Simulation summary

| Formula | Symmetry | System | Theory | Longitudinal modulus, as AMSET was given it [GPa] |
|---|---|---|---|---|
| Au2SbAsTe2 | Cc, #9 | temperature: 600, bands: hse06, carriers: holes, doping: 19 | strained cells' stresses (r²SCAN+rVV10) | 68 |